r2SCAN predicts that the (001) B<sub>3</sub>NTi<sub>3</sub> surface (Cmcm, no. 63) (film 7.5 angstroms in thickness) has an E<sub>surf</sub> of 3.38 J/m2.

r2SCAN predicts that the (10-10) Fe<sub>5</sub>Sn surface (P-3m1, no. 164) (film 10.6 angstroms in thickness) has an E<sub>surf</sub> of 2.08 J/m2.

EAM (force field) gives the (100) Al<sub>5</sub>Pd<sub>2</sub>Zr surface (I4/mmm, no. 139) (film 4.1 angstroms in thickness) an E<sub>surf</sub> of 1.21 J/m2.

r2SCAN gives the (11-20) surface of PtPd2Ni4 (R3m) (4.0 Å film) an E<sub>surf</sub> of 2.04 J/m2.

PBEsol gives the (010) Ca<sub>5</sub>O<sub>6</sub>Zn surface (C2/m, no. 12) (film 10.0 angstroms in thickness) an E<sub>surf</sub> of 1.42 J/m2.

r2SCAN+D3(BJ)-ATM predicts that the (11-20) Al<sub>4</sub>AsInSb<sub>4</sub> surface (R3m, no. 160) (film 4.3 angstroms in thickness) has an E<sub>surf</sub> of 0.56 J/m2.

r2SCAN predicts that the (110) AgAl<sub>3</sub>Y<sub>4</sub> surface (P4/mmm, no. 123) (film 10.0 angstroms in thickness) has an E<sub>surf</sub> of 1.13 J/m2.

MS0 predicts that the (100) Hf<sub>2</sub>ScZn<sub>9</sub> surface (C2/m, no. 12) (film 12.5 angstroms in thickness) (remark: doubtful: it includes the strain energy of another functional's geometry) has an E<sub>surf</sub> of 1.56 J/m2.

HSE06 gives the (110) In<sub>2</sub>Te surface (C2/m, no. 12) (film 8.2 angstroms in thickness) (remark: doubtful: it includes the strain energy of another functional's geometry) an E<sub>surf</sub> of 0.11 J/m2.

MACE-MPA-0 (machine-learned potential) gives the (100) surface of V3Mo (Immm) (9.0 Å film) an E<sub>surf</sub> of 2.95 J/m2.

PET-OMat-S (machine-learned potential) predicts that the (101) Au<sub>2</sub>SiTe<sub>4</sub> surface (I-42m, no. 121) (film 10.4 angstroms in thickness) has an E<sub>surf</sub> of 0.15 J/m2.

HSE06 predicts that the (110) AlZr<sub>4</sub> surface (I4/m, no. 87) (film 5.0 angstroms in thickness) (remark: doubtful: it includes the strain energy of another functional's geometry) has an E<sub>surf</sub> of 2.01 J/m2.

WC gives the (010) surface of ScAsTe (Pnma) (9.7 Å film) (remark: doubtful: it includes the strain energy of another functional's geometry) an E<sub>surf</sub> of 1.06 J/m2.

r2SCAN predicts that the (110) Co<sub>2</sub>ScTi surface (Fm-3m, no. 225) (film 8.5 angstroms in thickness) (remark: doubtful: it includes the strain energy of another functional's geometry) has an E<sub>surf</sub> of 2.02 J/m2.

LDA+SOC gives the (110) PbPo surface (Fm-3m, no. 225) (film 11.6 angstroms in thickness) (remark: doubtful: it includes the strain energy of another functional's geometry) an E<sub>surf</sub> of 0.39 J/m2.

HISS gives the (001) In<sub>2</sub>LaRh surface (Cmcm, no. 63) (film 7.9 angstroms in thickness) (remark: doubtful: it includes the strain energy of another functional's geometry) an E<sub>surf</sub> of 1.29 J/m2.

SG4 gives the (100) Cl<sub>4</sub>CsH<sub>2</sub>Rb surface (I422, no. 97) (film 10.7 angstroms in thickness) (remark: doubtful: it includes the strain energy of another functional's geometry) an E<sub>surf</sub> of 0.08 J/m2.

BLYP gives the (110) MgSc<sub>2</sub>Zn surface (Fm-3m, no. 225) (film 7.3 angstroms in thickness) (remark: doubtful: it includes the strain energy of another functional's geometry) an E<sub>surf</sub> of 0.94 J/m2.

rMS-RPBEl predicts that the (0001) Mo<sub>5</sub>Ti<sub>2</sub> surface (R-3m, no. 166) (film 6.4 angstroms in thickness) (remark: doubtful: it includes the strain energy of another functional's geometry) has an E<sub>surf</sub> of 3.49 J/m2.

PBEsol predicts that the (001) filled beta-Mn-type Mo<sub>3</sub>NPd<sub>2</sub> surface (film 10.2 angstroms in thickness) has an E<sub>surf</sub> of 2.95 J/m2.

HSE06 gives the (101) surface of MoCo3Al2 (P4/mmm) (7.9 Å film) (remark: doubtful: it includes the strain energy of another functional's geometry) an E<sub>surf</sub> of 3.03 J/m2.

HSEsol gives the (100) surface of ZrNbSb (Pnma) (7.3 Å film) (remark: doubtful: it includes the strain energy of another functional's geometry) an E<sub>surf</sub> of 2.38 J/m2.

PBEsol predicts that the (001) GaTeY<sub>2</sub> surface (Cmcm, no. 63) (film 6.2 angstroms in thickness) has an E<sub>surf</sub> of 1.16 J/m2.

AM05 gives the (11-20) BiCHf<sub>2</sub> surface (P6<sub>3</sub>/mmc, no. 194) (film 8.5 angstroms in thickness) (remark: doubtful: it includes the strain energy of another functional's geometry) an E<sub>surf</sub> of 1.84 J/m2.